Simulation summary

Task: estimate the DFT-r2SCAN result for the Zn 2p core level of Zn8Se7S [F-43m] (reference: zinc, in space group 194).
Answer: electron binding energy with the valence band edge E_v taken as zero 1021.19 eV, chemical shift of the core level -0.61 eV, core-level shift excluding final-state screening -1.76 eV and final-state part of the XPS binding energy shift 1.15 eV

Q: What does DFT-r2SCAN give for the XPS S 2p signal of In4Bi2S9 [P21/m] (reference: 2H-TaS2, in space group 194)?
A: The electron binding energy with the valence band edge E_v taken as zero is 160.23 eV, the chemical shift of the core level is -0.58 eV, the core-level shift excluding final-state screening is -0.81 eV and the final-state part of the XPS binding energy shift is 0.23 eV.

Task: estimate the DFT-r2SCAN result for the XPS Al 2p signal of ordered Ga0.5Al0.5P [R3m] (reference: aluminium, in space group 225).
Answer: electron binding energy with the valence band edge E_v taken as zero 72.52 eV, chemical shift of the core level -0.18 eV, core-level shift excluding final-state screening -0.97 eV and final-state part of the XPS binding energy shift 0.79 eV

Q: What does DFT-HSE06 give for the XPS Zn 2p3/2 signal of ZnAg2SiSe4 [I-4]?
A: The electron binding energy with the valence band edge E_v taken as zero is 1018.44 eV.

Q: What does DFT-r2SCAN give for the XPS N 1s signal of C4H6F4Li2N2O11S4 [P-1] (reference: TiN, in space group 225)?
A: The electron binding energy with the valence band edge E_v taken as zero is 397.11 eV, the chemical shift of the core level is -0.06 eV, the core-level shift excluding final-state screening is -2.81 eV and the final-state part of the XPS binding energy shift is 2.75 eV.

Task: estimate the DFT-r2SCAN result for the XPS S 2p signal of ordered GeSe0.25S0.75 [P-1] (reference: 2H-TaS2, in space group 194).
Answer: electron binding energy with the valence band edge E_v taken as zero 161.49 eV, chemical shift of the core level 0.68 eV, core-level shift excluding final-state screening 0.58 eV and final-state part of the XPS binding energy shift 0.10 eV

Task: estimate the DFT-r2SCAN result for the XPS Ge 3d signal of α-germanium telluride (reference: germanium, in space group 227).
Answer: electron binding energy with the valence band edge E_v taken as zero 29.75 eV, chemical shift of the core level 0.39 eV, core-level shift excluding final-state screening 0.47 eV and final-state part of the XPS binding energy shift -0.07 eV

Task: estimate the DFT-r2SCAN result for the XPS Pb 4f signal of cubic perovskite lead zirconate (reference: lead, in space group 225).
Answer: electron binding energy with the valence band edge E_v taken as zero 136.98 eV, chemical shift of the core level 0.08 eV, core-level shift excluding final-state screening -1.37 eV and final-state part of the XPS binding energy shift 1.45 eV

Task: estimate the DFT-HSE06 result for the XPS O 1s signal of Al2Ge2O7 [C2/c].
Answer: electron binding energy with the valence band edge E_v taken as zero 527.49 eV

Q: What does DFT-HSE06 give for the XPS O 1s signal of ordered Mg0.75Zn0.25O [Cm]?
A: The electron binding energy with the valence band edge E_v taken as zero is 526.67 eV.

Task: estimate the DFT-r2SCAN result for the O 1s core level of SrBiO3 [P21/c] (reference: IrO2, in space group 136).
Answer: electron binding energy with the valence band edge E_v taken as zero 528.38 eV, chemical shift of the core level -1.62 eV, core-level shift excluding final-state screening -2.37 eV and final-state part of the XPS binding energy shift 0.75 eV

Task: estimate the DFT-r2SCAN result for the XPS C 1s signal of C8H8CuN6O4 [P21/c] (reference: graphite, in space group 194).
Answer: electron binding energy with the valence band edge E_v taken as zero 286.15 eV, chemical shift of the core level 1.75 eV, core-level shift excluding final-state screening 0.68 eV and final-state part of the XPS binding energy shift 1.07 eV

Task: estimate the DFT-r2SCAN result for the Cu 2p core level of Cu2O [Pn-3m] (reference: copper, in space group 225).
Answer: electron binding energy with the valence band edge E_v taken as zero 932.58 eV, chemical shift of the core level -0.12 eV, core-level shift excluding final-state screening -0.82 eV and final-state part of the XPS binding energy shift 0.70 eV

Task: estimate the DFT-HSE06 result for the XPS Nb 3d5/2 signal of cubic double perovskite BYNO.
Answer: electron binding energy with the valence band edge E_v taken as zero 203.04 eV

Task: estimate the DFT-r2SCAN result for the XPS Ca 2p signal of Ca2PO3N [Pnma] (reference: calcium, in space group 225).
Answer: electron binding energy with the valence band edge E_v taken as zero 345.29 eV, chemical shift of the core level -0.91 eV, core-level shift excluding final-state screening -3.49 eV and final-state part of the XPS binding energy shift 2.58 eV

Task: estimate the DFT-HSE06 result for the XPS Si 2p3/2 signal of nickel orthosilicate [Fd-3m].
Answer: electron binding energy with the valence band edge E_v taken as zero 99.36 eV

Task: estimate the DFT-r2SCAN result for the XPS Hf 4f signal of ordered Hf0.75Zr0.25O2 [P1] (reference: hafnium, in space group 194).
Answer: electron binding energy with the valence band edge E_v taken as zero 14.35 eV, chemical shift of the core level 0.15 eV, core-level shift excluding final-state screening -1.76 eV and final-state part of the XPS binding energy shift 1.91 eV

Q: What does DFT-r2SCAN give for the XPS O 1s signal of WSrBa2O6 [R-3] (reference: IrO2, in space group 136)?
A: The electron binding energy with the valence band edge E_v taken as zero is 527.55 eV, the chemical shift of the core level is -2.45 eV, the core-level shift excluding final-state screening is -3.81 eV and the final-state part of the XPS binding energy shift is 1.36 eV.

Q: What does DFT-r2SCAN give for the XPS Ge 3d signal of Ag2GeS3 [Cmc21] (reference: germanium, in space group 227)?
A: The electron binding energy with the valence band edge E_v taken as zero is 30.28 eV, the chemical shift of the core level is 0.92 eV, the core-level shift excluding final-state screening is 0.69 eV and the final-state part of the XPS binding energy shift is 0.23 eV.

Q: What does DFT-HSE06 give for the XPS Si 2p3/2 signal of ordered Mg0.5Zn0.5SiP2 [I-4]?
A: The electron binding energy with the valence band edge E_v taken as zero is 99.54 eV.

Task: estimate the DFT-r2SCAN result for the Si 2p core level of chalcopyrite MgSiAs2 [I-42d] (reference: silicon, in space group 227).
Answer: electron binding energy with the valence band edge E_v taken as zero 99.74 eV, chemical shift of the core level 0.95 eV, core-level shift excluding final-state screening 0.90 eV and final-state part of the XPS binding energy shift 0.05 eV

Q: What does DFT-r2SCAN give for the XPS O 1s signal of Bi2TeO6 [Cmce] (reference: IrO2, in space group 136)?
A: The electron binding energy with the valence band edge E_v taken as zero is 528.31 eV, the chemical shift of the core level is -1.69 eV, the core-level shift excluding final-state screening is -2.84 eV and the final-state part of the XPS binding energy shift is 1.15 eV.

Q: What does DFT-HSE06 give for the XPS La 3d5/2 signal of NbTiLaO6 [C2]?
A: The electron binding energy with the valence band edge E_v taken as zero is 827.18 eV.

Q: What does DFT-r2SCAN give for the Zn 2p core level of Zn3BeTe4 [P-43m] (reference: zinc, in space group 194)?
A: The electron binding energy with the valence band edge E_v taken as zero is 1021.61 eV, the chemical shift of the core level is -0.19 eV, the core-level shift excluding final-state screening is -1.07 eV and the final-state part of the XPS binding energy shift is 0.88 eV.